At the r2SCAN+rVV10 level, the reaction P-O + HCl → P-Cl + H-O of one molecule with one P-O bond in phosphosilicate glass (PSG) with P:Si = 1:8 (Si₃₂P₄O₇₄ model) (reactant state with the molecule adjacent to one representative 1.57 Å bond, target P linked to 4 O, leaving-group O linked to 1 P and 1 Si at 134° to that bond) (remark: the glass is a bond-switching model) shows a Bader charge on P at the site of attack of 3.76 e, a partial charge (Bader) on the leaving O of -1.59 e, a q_Bader(Cl of the molecule) of -0.37 e and a Bader charge of the transferred hydrogen of 0.37 e.
According to r2SCAN+rVV10, the reaction P-O + NH3 → P-NH2 + H-O of one molecule with one P-O bond in BPSG dielectric containing three boron and two phosphorus atoms per 14 silicon atoms (represented by Si₂₈B₆P₄O₇₅) (at one 1.56 Å bond picked for a low transition state, with the attacked P bonded to 4 O, and the leaving O to 1 B and 1 P at an angle of 110° to the bond, with the molecule beside it, before it reacts) (remark: the glass is a bond-switching model; other bonds change too) has a Bader charge on P at the site of attack of 3.70 e, a partial charge (Bader) on the leaving O of -1.52 e, a q_Bader(N of the molecule) of -1.27 e and a Bader charge of the transferred hydrogen of 0.46 e.